DFT results

| crystal | space group | case | method | remark | highest Γ-point phonon frequency [cm-1] |
|---|---|---|---|---|---|
| Sr₂Li₂AsPO₈ | Amm2 | - | GGA-PBEsol | without LO-TO splitting | 1039 |
| kotulskite (palladium monotelluride) | P6₃/mmc | -0.75% uniaxial strain along [0001] | HSE | without LO-TO splitting | 188 |
| ThCdNAs | R3̄m | +0.75% uniaxial strain along [11-20] | SevenNet-0+D3(BJ) (machine-learned potential) | without LO-TO splitting | 550 |
| Ti3S5Se | Cm | - | r2SCAN+D3(BJ) | without LO-TO splitting | 376 |
| HgZn2In2O6 | R3m | - | GGA-PBEsol | without LO-TO splitting | 655 |
| Y3ScO6 | R-3 | +2% uniaxial strain along [11-20], other dimensions held | GGA-PBEsol | without LO-TO splitting | 609 |
| LuTaSe4 | P2/c | - | HSE | without LO-TO splitting | 272 |
| ordered Mg₀.₅Zn₀.₅PbAs₂ | I4̄ | +1.2% uniaxial strain along [100] | r²SCAN | without LO-TO splitting | 299 |
| HfSi2GeO8 | Cmm2 | - | MACE-MPA-0 (machine-learned potential) | without LO-TO splitting | 894 |
| As2O2S | C2/c | - | r²SCAN | doubtful: it relaxed to a cell whose proportions differ from the given one's by over 8%; without LO-TO splitting | 679 |
| anti-CdI2-type dititanium monoxide | - | - | SevenNet-l3i5 (machine-learned potential) | without LO-TO splitting | 386 |
| TiCu₂ | P6/mmm | - | HSE | without LO-TO splitting | 231 |
| TiNbMoIr | F4̄3m | - | GGA-PBEsol | without LO-TO splitting | 250 |
| MgRuPdIn | F4̄3m | -1.6% biaxial strain in the (111) plane | GGA-PBEsol | without LO-TO splitting | 298 |
| YRu₂P₂ | I4/mmm | on the lattice of ScRu2P2 | HSE | without LO-TO splitting | 513 |
| AlNiP | P4/nmm | - | HSE | without LO-TO splitting | 468 |
| Zr2N2Te | P63/mmc | -2% biaxial strain in the (0001) plane | r²SCAN | without LO-TO splitting | 574 |
| ZrPtS₃Te | P3m1 | - | r2SCAN+D3(BJ) | without LO-TO splitting | 329 |
| Au₂In₃Sn | P4̄m2 | - | PET-OMat-S (machine-learned potential) | without LO-TO splitting | 133 |
| Lu₂S₂Te | Immm | - | PET-OMat-S (machine-learned potential) | without LO-TO splitting | 308 |
| Y₂AlSi₂ | Immm | -1% biaxial strain in the (001) plane | HISS | without LO-TO splitting | 419 |
| CsIO3 | R3m | - | r2SCAN+D4 | without LO-TO splitting | 766 |
| CaBiS₂Br | C2/m | +3% biaxial strain in the (010) plane, other dimensions held | GGA-PBEsol | without LO-TO splitting | 290 |
| Cd2Ga2S5 | P-3m1 | - | BEEF-vdW | without LO-TO splitting | 424 |
| ScMnPb | P6₃/mmc | - | HISS | doubtful; without LO-TO splitting | 194 |
| ReB2-type ruthenium diboride | - | +2% uniaxial strain along [0001] | r²SCAN | without LO-TO splitting | 672 |
| Au2In2Se3S | Pm | - | rVV10 | without LO-TO splitting | 312 |
| NaMoCl₆ | R3̄ | +2% uniaxial strain along [0001] | r²SCAN | without LO-TO splitting | 360 |
| RbBiO₂ | C2/c | - | r²SCAN | without LO-TO splitting | 554 |
| Ta2Pd | P4/nmm | +2.25% shear strain between [001] and [100] | EAM (force field) | without LO-TO splitting | 166 |
| LaMnGa | P4/nmm | - | SevenNet-0 (machine-learned potential) | not the ground state; without LO-TO splitting | 183 |
| Ti2FeIr2PdAl2 | P-4m2 | +2% biaxial strain in the (001) plane | GGA-PBEsol | without LO-TO splitting | 355 |